low-density amorphous InGaZnO$_{4}$ (4.75 g/cm³), Zn atom (bonded to 4 O; 3.51 Å from the defect) at interstitial H (charge -1; as H on metal; nearest metals In at 1.8 Å, Ga at 2.7 Å, Zn at 2.8 Å, Ga at 3.1 Å and In at 3.3 Å) by r2SCAN (remark: not checked against measurements; a learned potential made the glass; usually not the lowest form at this charge; without the cell's charged background, about 0.2 eV higher per unit of positive charge; with the core hole its sign may differ) -> Zn 1s XPS binding energy shift (initial-state approximation) referenced to the mean of all Zn sites in the defect-free film 0.12 eV, Zn 1s binding energy shift in the initial-state approximation, relative to the same atom without the defect -0.06 eV